DFT results

Formula  Symmetry  Case  Theory  Remark  Result
(010)-oriented β-Ga₂O₃ with a hydroxylated surface, 5.8 terminal and 5.8 bridge-bonded OH per nm²  -  reaction O-H* + Sn(tBu)(NMe2)3 → O-Sn(tBu)(NMe2)2* + HNMe2 (first ligand exchange), A = 1.37 nm² per surface cell  HSE06-D3(BJ)//r²SCAN+rVV10  r2SCAN+rVV10 missed its lab check on barriers; includes a rearrangement after desorption; other bonds change too  max(E_j − E_i) over all states i and later states j of the reaction path, including the desorbed state 0.17 eV
gallium monoarsenide (GaAs)  F-43m, #216  under uniaxial compression along [110], all other stress components relaxed  r2SCAN meta-GGA  past the first instability in r2SCAN  smallest gallium–arsenic separation at maximum stress between atoms that were neighbours at zero strain 2.38 Å; maximum Ga–As bond length at peak stress (bonds as defined in the unstrained crystal) 2.43 Å
amorphous InGaZnO4 of low density (5.24 g/cm³)  -  Ga atom (bonded to 4 O at 1.82 to 1.88 Å) (the higher in coupling of 2 such), defect-free, quenched sample 3  r2SCAN meta-GGA  such values missed their lab check; a learned potential made the glass  C_Q(⁷¹Ga) 15.6 MHz; electric-field-gradient (EFG) asymmetry η 0.57
gas-phase dissociative ionization e⁻ + InMe3(OMe2) → InMe3⁺ + Me2O + 2 e⁻  -  -  PBE0-D3(BJ)//ωB97X-D3(BJ)  not checked against measurements  thermochemical threshold at 0 K 8.37 eV
oxygen vacancy in amorphous In–Ga–Zn–O (In:Ga:Zn = 1:2:1)  -  simulation cell of 171 atoms, sample ID 6, Fermi level at the conduction band bottom, energies vs. ½O₂  DD-PBE0  a learned potential made the glass; not checked against measurements  E_f + E_m (lowest formation energy, long-range migration barrier), q = +2 4.71 eV
amorphous Al₂O₃ with 7.2 OH/nm²  -  inhibitor layer of 1-hexyne (bound by BuCCH + H* → C6H11*), 1.11 nm² surface unit cell, packing density 0.9 molecules/nm²  r²SCAN+rVV10  one patch of a glass that a learned potential made; sensitive to the site; the slab has a lower form; this layer may not form  top of the occupied states of the slab on the absolute (vacuum) energy scale -5.68 eV; lowest unoccupied eigenvalue of the slab, aligned to the vacuum level -2.21 eV
4H-SiC (P63mc) doped with phosphorus to 1.3×10²¹ cm⁻³ (2.78% of the silicon sites)  -  periodic neutral impurity centers of 3m symmetry, pseudo-cubic site with a first shell of 4 C, pristine r2SCAN lattice vectors, non-SOC calculation  LAK on r²SCAN geometries  not checked against measurements; another form is close in energy, and other methods may prefer it  electron Fermi energy (E_F − E_c) with the donors replaced by host atoms and their electrons compensated by jellium 0.372 eV
Ag₅Ba  P6/mmm, #191  J ⟂ [-12-10] within the (10-11) surface plane, single crystal, Fuchs-Sondheimer-type diffuse surfaces with p = 0  r²SCAN + a Boltzmann size-effect model  not checked against measurements; its bulk resistivity comes from a calculation that missed its lab check  resistivity of a 5 nm wide square wire at 295 K 64.7 μΩ·cm; resistivity of a 10 nm wide square wire at 295 K 44.9 μΩ·cm; resistivity of a 20 nm wide square wire at 295 K 35.2 μΩ·cm